Simulation summary

Within HSE06 on r2SCAN geometries, a Ga atom (bonded to 4 O; to 5 O without the defect; 2.18 Å from the defect) at an O vacancy with one H 2.8 Å away (charge -1; as H on metal; the missing O was bonded to 2 In, 1 Ga and 1 Zn; the metals nearest to the vacant site are In at 1.5 Å, In at 2.1 Å, Zn at 2.2 Å, Ga at 2.2 Å and Ga at 3.4 Å) in amorphous oxide with a metal composition of In:Ga:Zn = 3:1:2 (remark: such values missed their lab check; a learned potential made the glass; metals trap two of the electrons, and in HSE06 such forms are almost never as stable as charge +1) is found to have a quadrupole interaction constant C_Q of the ⁷¹Ga nucleus of 13.7 MHz.
the aqueous cleavage of the Si-N bond of SiCl(OH)2-NHSiH3 (a cluster model of nitride with leftover Cl) by HF with H3PO4 (3 more waters included explicitly, 1 mol dm⁻³ etchant with its components already associated, proceeds associatively) was studied in ωB97M-V/C-PCM//B3LYP-D4 (remark: this method missed its lab check; ωB97M-V's Si-N barriers are far below those from measured etch rates), where its Gibbs energy of activation at 25 °C taken as the largest increase from the reactants or any preceding minimum equals 52.9 kJ mol⁻¹ and its log10(k<sub>Eyring</sub>/s⁻¹) per bond at 25 °C with 1 mol/L pre-associated etchant equals 3.5.
A nearest-neighbor N<sub>O</sub>–Ga<sub>Mg</sub> pair in MgO (Fm-3m) (charge +1, spin 1/2, about C2v symmetry, nucleus: Ga with 1 N at 1.99 Å and 5 O at 2.02 to 2.06 Å, part of the defect, 1.99 Å from the atom with the most spin) was studied in r2SCAN on HSE06 geometries (remark: the isotropic part lacks core polarization; in a test radical the isotropic part was over 25% off the all-electron value), where its ⁶⁹Ga isotropic hyperfine coupling equals -107 MHz and its Ga-69 dipolar hyperfine constant A<sub>dip</sub> (A∥ = A<sub>iso</sub> + 2A_dip) equals 1.06 MHz.
Within r2SCAN+rVV10, pentakis(dimethylamino)tantalum on bare platinum (111) (molecularly adsorbed at 0.94 per nm²) (remark: partly dissociated, with a bond stretched by over 18%) is found to have a q<sub>ads</sub> (Bader, net) of 0.55 e and a Δφ upon adsorption of -2.38 eV.
An O atom (bonded to 2 Ga and 1 Zn; 3.50 Å from the defect) at interstitial H (charge +1; as a hydroxyl; nearest metals Ga at 2.3 Å, In at 2.8 Å, Ga at 3.0 Å, Zn at 3.1 Å and Ga at 3.2 Å) in amorphous In-Ga-Zn oxide (In:Ga:Zn = 1:4:1) was studied in LAK on r2SCAN geometries (remark: such values missed their lab check; a learned potential made the glass; includes a lasting rearrangement of the glass), where its ¹⁷O NMR quadrupolar coupling parameter C_Q equals 5.84 MHz.
the surface reaction N<sub>2</sub>H<sub>4</sub>(ads) → NH<sub>2</sub>NH(ads) + H(ads) on Mo(110) precovered with 2.3 ethylcyclopentadienyl groups per nm² (slab cell with a surface area of 1.75 nm²) was studied in RPBE//rev-vdW-DF2 (remark: not checked against measurements), where its ΔE<sub>r</sub> (each adsorbed species calculated separately) equals -0.59 eV.
Within transition-state theory on HSE06-D3(BJ)//r2SCAN+rVV10, the etch step (*Ge)2(*GeH)Si(OH) + H2O(g) → (*Ge)2Si(OH)2 + *GeH2 (H2O breaking the Si-Ge dimer bond) on dimer-reconstructed (100) face of Si<sub>0.5</sub>Ge<sub>0.5</sub> with OH bound to each dimer's silicon atom and H to its germanium partner, alternating sides along the row (attack on the 2.46 Å bond of the Si with pre-reaction bonds to O (1.66 Å) and Ge (2.39, 2.39, 2.46 Å), in a cell of 1.22 nm²) (remark: r2SCAN+rVV10 missed its lab check on barriers; one random arrangement of the alloy) is found to have a log₁₀ of the barrier-crossing rate (s⁻¹ per free site) from the gas phase at 25 °C and 1 Torr of -11.9, a log₁₀ of the barrier-crossing rate (s⁻¹ per free site) from the gas phase at 250 °C and 1 Torr of -5.9, a log₁₀ of the barrier-crossing rate (s⁻¹ per free site) from the gas phase at 600 °C and 1 Torr of -2.6, a log10 of the forward rate constant (s⁻¹) at 25 °C, starting from the adsorbed reactant of -9.5, a log10 of the forward rate constant (s⁻¹) at 250 °C, starting from the adsorbed reactant of 0.0 and a log10 of the forward rate constant (s⁻¹) at 600 °C, starting from the adsorbed reactant of 5.0.
An In atom (bonded to 5 O at 2.10 to 2.12 Å) in amorphous In-Zn oxide (In:Zn = 1:3) (defect-free, quenched sample 5) was studied in r2SCAN with semicore states (remark: such values missed their lab check, which had only other elements; a learned potential made the glass), where its ¹¹⁵In quadrupolar coupling constant C_Q equals 194 MHz.
Within HSE06, C<sub>In</sub> in ZB InP (remark: unreliable, as a larger cell changes the relaxation energy greatly; this method missed its lab check on levels) is found to have a relaxation energy for hole capture in charge state 0 of 0.43 eV.
The band of the bend of OH bonded to Ru and Si (one mode per cell) at the reacting site before the step O-Ru(C5H5)* + H2O + H2O → O-Ru(OH)* + CpH + H2O (earlier: RuCp2 binds at O-H and loses Cp as CpH) on Q³ α-cristobalite SiO<sub>2</sub>(101) surface (4.9 SiOH nm⁻²) (1.6 nm² per periodic cell) was studied in PBEsol (remark: not checked against measurements; rough, from few k-points), where its in-plane IR intensity per cell (x + y) equals 370 km/mol.
Ni<sub>i</sub> in ordered GeSe<sub>0.25</sub>S<sub>0.75</sub> (P-1) (ordered alloy, at the chemical-potential limit that minimizes the defect formation energy, μ_Ni = -0.74 eV referenced to the element) was studied in r2SCAN+rVV10 with HSE06 band edges (remark: a lower state may be missing; not checked against measurements), where its E<sub>form</sub> at the VBM (q = +2) equals 0.64 eV, its E<sub>form</sub> at the VBM (q = +1) equals 0.85 eV, its E<sub>form</sub> at the VBM (q = 0) equals 1.39 eV, its E<sub>form</sub> at the VBM (q = -1) equals 3.05 eV, its E<sub>form</sub> at the VBM (q = -2) equals 4.09 eV and its defect formation energy at mid-gap equals 1.39 eV.
interstitial B near the Si<sub>4</sub>O<sub>5</sub>N<sub>2</sub>/Si(001) interface (0.5 Å into the amorphous Si4O5N2 from interface 2, bonded to 1 O + 2 Si at charge +1, bonded to 1 N + 1 O + 1 Si at charge -1) was studied in HISS (remark: one site in one model; shallow levels aren't counted; includes a wider rearrangement of the stack; its depth differs with its charge), where its stable defect charge at E<sub>F</sub> − E<sub>V</sub> = 0, with E<sub>V</sub> that of Si equals 1 e and its equilibrium charge state at E<sub>F</sub> = E<sub>C</sub> in Si equals -1 e.
An O atom (bonded to H and C, and to Si of the surface; donating an H bond to O) of intact adsorbed hexafluoroacetylacetone (enol) on bare β-Si3N4(0001) (coverage 0.67 per nm²) was studied in HSE06 ΔSCF on r2SCAN+rVV10 geometries (remark: not checked against measurements; the surface is metastable, as it has a lower form; at best metastable, as a reacted form is lower), where its ΔE<sub>B</sub> O 1s vs. gas-phase Hhfac O bonded to H and C equals -0.35 eV.
Within rev-vdW-DF2, adsorbed CH<sub>3</sub>NC(CH<sub>3</sub>)NCH<sub>2</sub> on Al-terminated Ni<sub>2</sub>Al<sub>3</sub>(10-11) (remark: this method missed its lab check on binding energies) is found to have a Gibbs free energy change on adsorption (harmonic) at 200 °C and 10 Pa of -2.53 eV, a Gibbs free energy change on adsorption (harmonic) at 300 °C and 10 Pa of -2.22 eV and a Gibbs free energy change on adsorption (harmonic) at 400 °C and 10 Pa of -1.91 eV.
An O atom (bonded to 3 In and 1 Ga; 3.20 Å from the defect) at an O vacancy (charge 0; the missing O was bonded to 2 In and 1 Ga; nearest metals In at 1.9 Å, In at 2.1 Å, Ga at 2.2 Å, In at 3.6 Å and In at 3.6 Å) in amorphous In-Ga mixed oxide with a molar In-to-Ga ratio of 2:1 was studied in HSE06 on r2SCAN geometries (remark: such values missed their lab check; a learned potential made the glass; it may ionize in a larger cell), where its ¹⁷O NMR quadrupolar coupling parameter C_Q equals 2.05 MHz.
An O atom (bonded to 1 In and 3 Zn; 2.63 Å from the defect) at interstitial H (charge -1; as H on metal; nearest metals In at 1.8 Å, In at 2.0 Å, Zn at 2.5 Å, Zn at 2.7 Å and In at 2.9 Å) in amorphous oxide with a metal composition of In:Ga:Zn = 5:1:3 was studied in HSE06 on r2SCAN geometries (remark: such values missed their lab check; a learned potential made the glass; usually not the lowest form at this charge), where its ¹⁷O NMR quadrupolar coupling parameter C_Q equals 2.98 MHz.
V_Ga near the interface of SiO<sub>2</sub> on the polar faces of Al<sub>0.25</sub>Ga<sub>0.75</sub>N (5.8 Å deep in Al<sub>0.25</sub>Ga<sub>0.75</sub>N, measured from interface 1 (metal-polar (0001) face of Al<sub>0.25</sub>Ga<sub>0.75</sub>N against SiO<sub>2</sub>), 4 N neighbours) was studied in HSE06 (remark: one site in one model; the defect moves or rebonds away from this site; not converged with the cell's size; a broken-symmetry spin state; this method missed its lab check), where its Fermi level position above the Al<sub>0.25</sub>Ga<sub>0.75</sub>N VBM where the stable charge state changes between +2 and 0 equals 1.04 eV, its trap depth below the Al<sub>0.25</sub>Ga<sub>0.75</sub>N conduction band edge, +2/0 transition equals 2.68 eV, its E(+2/0) − E<sub>V</sub>, with E<sub>V</sub> of amorphous SiO<sub>2</sub> equals 1.93 eV and its (+2/0) charge transition level below the CBM of amorphous SiO<sub>2</sub> equals 5.54 eV.
A nearest-neighbor Ca<sub>Ga</sub>–Al<sub>Ga</sub> pair in wurtzite GaN (charge +1, spin 1, about C1 symmetry, nucleus: Ga with 4 N at 1.93 to 1.96 Å, 1.96 Å from the atom with the most spin) was studied in PBEsol on HSE06 geometries, where its ⁶⁹Ga quadrupole coupling constant equals 13.8 MHz and its net unpaired spin inside the atomic Voronoi polyhedron equals -0.002 electrons.
The reaction Zr(PEt3)* + PEt3(g) → Zr(PEt3)2* at the added Zr atom (originally bonded to 6 F) on β-phase ZrF<sub>4</sub>(100) with a single added ZrF<sub>4</sub> unit (1.54 nm² slab cell) was studied in rev-vdW-DF2//r2SCAN+rVV10 (remark: not checked against measurements; a state may be metastable; crowded by its periodic images), where its reaction energy of ligand uptake equals -1.25 eV.
Within r2SCAN, an extra La atom in amorphous Ru37Ta37N26 (relaxed from the largest voids, mean over sites) (remark: this method missed its lab check; a learned potential made the glass; other atoms move most in some hops; single hops understate the barrier to diffusion) is found to have a minimum migration energy for one hop of 2.82 eV and an E<sub>sol</sub> at the TS of the minimum-barrier hop (vs. bulk La) of 3.27 eV.
Within r2SCAN, an O atom (bonded to 3 Zn; 2.77 Å from the defect) at an O vacancy holding one H (charge -1; as H on metal; the missing O was bonded to 4 Zn; nearest metals Zn at 1.6 Å, Zn at 1.8 Å, Zn at 1.8 Å, Zn at 2.3 Å and Zn at 3.1 Å) in amorphous oxide with a metal composition of In:Ga:Zn = 1:3:6 (remark: such values missed their lab check; a learned potential made the glass; metals trap two of the electrons, and in HSE06 such forms are almost never as stable as charge +1) is found to have a ¹⁷O NMR quadrupolar coupling parameter C_Q of 2.78 MHz and an EFG asymmetry parameter η of 0.70.
Within r2SCAN+rVV10, the reaction O-H* + InMe3 → O-InMe2* + CH4 (first ligand exchange) on hydroxylated wurtzite ZnO(10-10), with 3.0 terminal OH, 3.0 bridging OH and 3.0 H2O per nm² (1.34 nm² cell) (remark: other bonds change too) is found to have a difference in zero-point energy between the transition state and the adsorbed state of -0.10 eV and a zero-point energy correction to the adsorption energy before reaction of 0.04 eV.
A Ga atom (bonded to 4 O at 1.85 to 1.92 Å) in amorphous form of Ga<sub>2</sub>O<sub>3</sub> (defect-free quenched configuration #6) was studied in r2SCAN with semicore states (remark: such values missed their lab check; a learned potential made the glass), where its quadrupole interaction constant C_Q of the ⁷¹Ga nucleus equals 8.1 MHz.
Within r2SCAN molecular dynamics, one impact of a neutral 25 eV Ar atom on surface obtained by adding 16.9 F atoms per nm² to pristine Si(100) with tilted dimers in p(2×2) order (θ<sub>i</sub> = 0°, aimed at a spot 0.1 Å from the highest-lying Si atom, trajectory line 1.43 Å from F lying 0.7 Å above the top and 1.53 Å from F lying 0.7 Å above the top, T = 0 K, depth counted down from the host's highest atom, negative above it) (remark: the total energy wasn't well conserved; one trajectory, not a mean) is found to have an instantaneous projectile kinetic energy (t = 81.4 fs) of 0.89 eV and an instantaneous projectile kinetic energy (t = 111.3 fs) of 0.91 eV.